crystal	case	method	remark	result
amorphous mixed oxide of indium, gallium and zinc in the atomic proportions 5:1:6	O atom (neighbours Zn at 1.95 Å (which has 4 O), Zn at 1.97 Å (4 O), In at 2.03 Å (5 O); 2.95 Å from the defect) at an O vacancy holding one H (charge -1; as H on metal; the missing O was bonded to 1 In, 1 Ga and 1 Zn; nearest metals Ga at 1.6 Å, In at 2.2 Å, Zn at 2.9 Å, In at 3.3 Å and In at 3.5 Å)	LAK on r²SCAN geometries	such values missed their lab check; a learned potential made the glass; it may ionize in a larger cell; metals trap two of the electrons, and in HSE06 such forms are almost never as stable as charge +1; the sign means little, as η is near 1	¹⁷O quadrupole coupling C_Q (eQV_zz/h) 4.29 MHz; quadrupolar asymmetry parameter η_Q 0.91
a-In-Ga-Zn-O (In:Ga:Zn = 2:1:2) containing an H_i defect	161-atom model no. 5	r²SCAN + transition-state theory	a learned potential made the glass; the activation energy is too high, to judge by measurements	common logarithm of the defect's diffusion coefficient in cm² s⁻¹, charge state +1, 100 °C -20.8; common logarithm of the defect's diffusion coefficient in cm² s⁻¹, charge state +1, 200 °C -16.8; common logarithm of the defect's diffusion coefficient in cm² s⁻¹, charge state +1, 300 °C -14.1; common logarithm of the defect's diffusion coefficient in cm² s⁻¹, charge state +1, 400 °C -12.2
vacancy-compensated Al-doped Pca2₁ ZrO₂ (Al on 6.25% of cation sites, vacancies on 1.56% of O sites) with the dopants filling adjacent cation planes normal to b in turn	fully relaxed (zero stress), Zr₃₀Al₂O₆₃ supercell, single ferroelectric domain, Voigt axes 1 ∥ long lattice vector and 3 ∥ P counted from fluorite	LDA	not checked against measurements	elastic constant C44 73 GPa; elastic constant C55 69 GPa; elastic constant C66 105 GPa
α-cristobalite SiO2(101) with 4.9 single silanols per nm²	etch step (*O)3Sn(OH) + HF(g) → (*O)3SnF + H2O(g) (HF replacing OH; Sn in place of the reacting Si atom), 1.63 nm² cell	HSE06-D3(BJ)//r²SCAN+rVV10 with a ωB97M-V cluster correction	r2SCAN+rVV10 missed its lab check on barriers; a higher saddle may lie on the way; the saddle covers only a later part of the step	reaction barrier relative to the initial structure of the pathway 0.26 eV; transition state energy E_TS referenced to the free reactants -0.70 eV; effective activation energy E_a,eff (largest rise from any state to any subsequent state, desorption included) 0.85 eV
amorphous In-Ga-Zn oxide (In:Ga:Zn = 3:2:1)	O atom (bonded to 3 In and 1 Ga; 3.86 Å from the defect) at interstitial H (charge -1; as H on metal; nearest metals Ga at 1.8 Å, In at 2.0 Å, Zn at 2.4 Å, In at 2.5 Å and Ga at 2.8 Å)	LAK on r²SCAN geometries	such values missed their lab check; a learned potential made the glass; usually not the lowest form at this charge; includes a lasting rearrangement of the glass	¹⁷O quadrupole coupling C_Q (eQV_zz/h) 1.75 MHz
dangling bond of O3≡Si• type near the SiO₂/Si₀.₇₅Ge₀.₂₅(001) interface (Si₀.₇₅Ge₀.₂₅ strained to Si)	3.6 Å into the amorphous SiO2 from interface 2, total charge 0, reaction: Si-H + HF → Si-F + H2	r²SCAN+rVV10	one path at one site in one model; not checked against measurements	initial-state energy E_IS referenced to the isolated neutral passivated dangling bond and HF(g) -0.58 eV; E_TS − [E(neutral passivated site) + E(HF, gas)] 1.02 eV; reaction energy for infinitely separated reactants and products -1.52 eV
the aqueous equilibrium [Ag(H2O)5]⁺ + C3H4N2 ⇌ [Ag(C3H4N2)(H2O)3]⁺ + 2 H2O	ligand, in any protonation state: pyrazole	ωB97M-V/SMD//B3LYP-D4 with no outer waters	this method missed its lab check; the method's mean absolute error on like measurements is 8.1 log units; a structure keeps a stray imaginary mode	base-10 logarithm of the binding constant K at 25 °C 3.1; standard Gibbs energy of reaction (Δ_rG°) at 25 °C -17.5 kJ mol⁻¹
amorphous mixed oxide of indium, gallium and zinc in the atomic proportions 4:2:3	In atom (bonded to 6 O at 2.09 to 2.47 Å), quenched sample no. 3, free of defects	r²SCAN with semicore states	such values missed their lab check, which had only other elements; a learned potential made the glass	C_Q(¹¹⁵In) -258 MHz
intermediate IM2 in the Si-O bond-breaking reaction of HF₂⁻(aq) with the SiO₂ model cluster Si(OSiH₃)₃-OSiH₃	3 further explicit waters, etchant at 1 mol/L, associative path; at this point: adduct	ωB97M-V/SMD//B3LYP-D4	-	Si(central)–O(leaving) Wiberg index 0.41; IAO charge on the central Si atom 1.90 e; IAO atomic charge on the departing O atom -0.89 e; bond order (Wiberg) of the new Si–F linkage 0.50
β-Si3N4(10-10) with 4.5 NH2 and 4.5 NH per nm²	etch step (*N)3Si(NH2) + HF(g) → (*N)3SiF + NH3(g) (HF replacing NH2), 1.32 nm² cell	r²SCAN+rVV10	the saddle covers only a later part of the step	ZPE correction to the activation energy from the adsorbed state 0.09 eV; ΔZPE (separated reactants → TS) 0.15 eV
SbF₃ in the solid state	molecular crystal, space group Ama2, 2 formula units per primitive cell	PBE0-D4//rev-vdW-DF2	the same calculation in rev-vdW-DF2 missed its lab check on differences between like compounds; the crystal's bond lengths may be wrong, to judge by measurements	electronic energy change on sublimation (no vibrational terms) 112.7 kJ mol⁻¹; ΔH_sub(298 K) 109.2 kJ mol⁻¹; D4 vdW part of the vibrationless sublimation energy 48.5 kJ mol⁻¹
non-crystalline Al₂O₃ with 7.2 surface OH groups per square nanometer	reaction BuNH2 → C4H10N* + H* (by N-H scission; BuNH2 = butylamine), surface cell area 1.11 nm²	r²SCAN+rVV10	not checked against measurements; one patch of a glass that a learned potential made; the slab has a lower form	ΔE, separated reactants → adsorbed products -0.30 eV